Simulation summary

Sm3Ni6Sb5 (samarium nickel antimonide) (P-6) was studied in r²SCAN+rVV10, from the Fermi surface, where its mean plasma frequency equals 2.03 eV.
Within r2SCAN, the Ca-Pt-Ga compound Ca4PtGa12 (Im-3m) is found to have a net magnetic moment of 0.00 μB/atom.
a L10 PdZn(101) slab was studied in r2SCAN, where its surface energy equals 1.34 J/m2.
CuAlSi2P4 (I-4) was studied in r²SCAN with the gap of HSE06, with independent particles, where its highest principal refractive index at 1310 nm equals 3.22.
Within HSE06, spinel zinc indate is found to have a theoretical least direct gap of 2.99 eV and a density of 6.71 g/cm³.
The (21-30) surface of hexagonal InGaO3 (P63/mmc) was studied in r2SCAN, where its surface energy equals 1.36 J/m2.
Within HSE06, Cs2Pt (caesium platinide) (Pn-3m) is found to have a theoretical least direct gap of 0.71 eV and a theoretical band gap with spin-orbit coupling of 0.74 eV.
Within r²SCANh, Mn2PdF6 (manganese palladium fluoride) (Cm) is found to have a theoretical band gap of 2.25 eV.
ordered Cs1.5Rb0.5PbSi (I-4c2) was studied in r2SCAN, where its theoretical least direct gap equals 1.22 eV.
Within r²SCAN+U, LaCr3O6 (lanthanum chromium oxide) (Cmcm) is found to have a theoretical band gap of 3.20 eV.
Within r²SCAN+U, Mg3Ni4O8 (P1) is found to have a theoretical band gap of 0.36 eV.
Experimentally, ZnSe (P63mc) has a band gap of 2.8 eV (wurtzite, 0 K, direct). wurtzite ZnSe (P63mc) was studied in HSE06, where its theoretical band gap equals 2.38 eV.
K5AlO4 (potassium aluminum oxide) (P21/c) was studied in r2SCAN, where its theoretical band gap equals 2.78 eV.
ordered Hg0.5Zn0.5SnP2 (I-42m) was studied in HSE06, where its theoretical least direct gap equals 0.82 eV.
GeAsH (P3m1) was studied in an independent-particle absorption spectrum (r²SCAN+rVV10, shifted to HSE06's gap), where its theoretical height of the onset of absorption above the band gap equals 0.28 eV, its birefringence at 589 nm equals 0.769 and its refractive index at 589 nm equals 3.00.
KHfTe2 (potassium hafnium telluride) (R-3m) was studied in r2SCAN, where its density equals 6.32 g/cm³, its energy above competing phases equals 50 meV/atom, its cohesive energy equals 3.99 eV/atom and its states at Fermi level equals 0.51 per eV per atom.
Within HSE06, ordered Zr0.75Ti0.25O2 (I-42m) is found to have a net magnetic moment of 0.00 μB/atom.
Within r²SCAN+rVV10, YTe3 (yttrium tritelluride) (P21/m) is found to have a spin polarisation of the current, negative for the minority spin of 0.00 %, a root-mean-square Fermi velocity of 4.31 10⁵ m/s, a lowest plasma frequency of any direction of 0.99 eV, a resistivity times mean free path of 32.4 10⁻¹⁶ Ω m², a resistivity times mean free path, along the best axis of 13.5 10⁻¹⁶ Ω m² and a resistivity times mean free path, along the worst axis of 185.8 10⁻¹⁶ Ω m².
CdSc2S4 thiospinel was studied in an independent-particle absorption spectrum (r²SCAN+rVV10, shifted to HSE06's gap), where its theoretical height of the onset of absorption above the band gap equals 0.23 eV, its birefringence at 589 nm equals 0.000 and its refractive index at 589 nm equals 2.70.
Na2AuP (sodium gold phosphide) (C2/c) was studied in perturbation theory (r²SCAN), where its electronic permittivity, as AMSET was given it equals 7.2.
Within DD-r²SCANH with spin-orbit coupling, Al2GeTe (I-42d) is found to have a theoretical band gap of 1.62 eV.
Within r2SCAN, the K-Sr-Bi compound K6SrBi (P4/nmm) (remark: the magnetic order is undecided) is found to have a net magnetic moment of 0.04 μB/atom.
Within AMSET without the carriers' screening of phonons (r²SCAN's bands fitted to HSE06's, with spin-orbit coupling), stannite Cu2ZnSiTe4 (I-42m) (temperature: 600, bands: hse06, carriers: holes, doping: 19) is found to have a mobility of holes at 600 K by AMSET of 119 cm²/(V s), a mobility of holes at 600 K by AMSET along the second-best axis of 115 cm²/(V s), a share of polar phonons in the pure crystal's scattering of holes at 600 K of 90 %, a rate at which polar phonons scatter holes in the pure crystal at 600 K of 29.7 per ps, a mobility with 10¹⁹ holes per cm³ at 600 K by AMSET of 85 cm²/(V s) and a conductivity with 10¹⁹ holes per cm³ at 600 K by AMSET of 136 S/cm.
Within HSE06, Li2Ga2Nb2O9 (lithium gallium niobium oxide) (P-3c1) is found to have a volume of 10.6 Å³/atom.
Pb2TiPoO6 (R3m) was studied in HSE06, where its formation energy equals -1.60 eV/atom.
Within r²SCANh, Sb12SiO20 (I23) is found to have a volume of 14.8 Å³/atom.
NpB4 (P4/mbm) (wavelength: 350, thickness: 10) was studied in r²SCAN, from the optical spectrum, where its plasma energy of the free electrons equals 2.43 eV.
PtSiP4 (P21/c) was studied in HSE06, where its theoretical least direct gap equals 1.05 eV and its theoretical band gap with spin-orbit coupling equals 0.43 eV.
Within r2SCAN, La2ThH6 (I4/mmm) is found to have a density of 6.53 g/cm³, an energy above competing phases of 1 meV/atom, a cohesive energy of 3.79 eV/atom and a states at Fermi level of 0.25 per eV per atom.
TaNb6Al (I4/mmm) was studied in r²SCAN with the coupling to phonons, where its Sommerfeld coefficient γ in r2SCAN equals 40.03 mJ/(mol K²).
Within r2SCAN, Ta2Mo2C3 (tantalum molybdenum carbide) (C2/m) is found to have a bulk modulus of 247 GPa.
Within Boltzmann equation in r²SCAN, Gd2Si2O7 (gadolinium disilicate) (C2/m) (temperature: 300) is found to have a mean width of the phonons, as a share of their frequency, at 300 K by the Boltzmann equation in r2SCAN of 2.08 % and a share of the lattice thermal conductivity that is tunnelling between modes at 300 K by the Boltzmann equation in r2SCAN of 4.30 %.